First-principles data

P42/nmc-phase Hf0.5Zr0.5O2 whose cation sites are 6.25% Al and whose O sites are 1.56% vacant, the vacancies compensating the dopant, epitaxially strained to the (111) plane of the polar phase at -2% biaxial strain, in its own lowest-energy orientation, single Hf15Zr15Al2O63 SQS by LDA (remark: not checked against measurements; the tetragonal cell is distorted, and is tetragonal only on average) -> mean optical permittivity 5.19
TaSi2 [P6_222, #180], vacancy-assisted platinum migration, Si-site substitutional–vacancy pair, vacancy also on the Si site by optB86b-vdW on r2SCAN geometries (remark: the same calculation in r2SCAN missed its lab check) -> activation energy of diffusion at a fixed vacancy concentration 0.86 eV
Cl⁻ production by DEA to gas-phase NbF2Cl3 with NbF2Cl2 as the neutral fragment by r2SCAN-D4//ωB97X-D3(BJ) (remark: not checked against measurements) -> thermochemical threshold energy at 0 K -0.07 eV
otherwise clean Si(001)-(2×1) surface, reaction BH2* → BH* + H* (decomposition of an adsorbed fragment; the group's H moves to a surface Si atom that is three or more bonds from its site, and its B atom bonds to a surface Si atom that is two bonds from its site) at the two atoms of one dimer (Si-BH2 and Si-H), cell cross-section 2.36 nm² parallel to the surface by transition-state theory on HSE06-D3(BJ)//r2SCAN+rVV10 (remark: r2SCAN+rVV10 missed its lab check on barriers; a bare dimer is flat rather than buckled in some state; a spin crossing wasn't calculated; a structure isn't fully relaxed; its electronic state is in doubt; the surface rearranged as it relaxed) -> log10 of the rate constant of crossing the barrier in s⁻¹ (400 °C) -0.5, log10 of the rate constant of crossing the barrier in s⁻¹ (600 °C) 2.7, log10 of the rate constant of crossing the barrier in s⁻¹ (800 °C) 4.8, log10 of the rate constant of crossing the barrier in s⁻¹ (1000 °C) 6.2
1T-SnS2-monolayer-supported Pt2 cluster, lowest-energy motif found, surface reactions not excluded by rev-vdW-DF2 (remark: the same calculation in r2SCAN+rVV10 missed its lab check; it reacts with the surface, and a lower structure may well be missing; the program warned about an electronic state) -> binding energy per atom against free atoms (positive if bound) 5.31 eV
initially bare NiSi(010), in the setting Pnma, whose b is the shortest axis, after adsorbing 3.5 F per nm², reaction 1/2 F2(g) → F(surface), 1.13 nm² cell by rev-vdW-DF2//r2SCAN+rVV10 (remark: not checked against measurements; the starting surface has a lower form) -> mean reaction energy (from zero up to this coverage) -4.36 eV, mean reaction energy (from 0.9 per nm² up to this coverage) -4.35 eV
Nb [Im-3m, #229], unsupported nanowire of diameter 0.45 nm with its axis along [110], made, 4-atom repeat unit by PBEsol on rescaled r2SCAN geometries (remark: this method missed its lab check on elements' work functions; run without spin, though it may be magnetic) -> work function 3.67 eV
gaseous SnMe3(hfac), hfac: hexafluoroacetylacetonato by PBE0-D3(BJ) -> shortest Sn-C distance (centre to ligand) 2.123 Å, longest Sn-C distance (centre to ligand) 2.140 Å, shortest Sn-O distance (centre to ligand) 2.096 Å, longest Sn-O distance (centre to ligand) 2.666 Å, intrinsic atomic orbital charge on the central Sn 1.39 e, Bader charge on the central Sn 1.83 e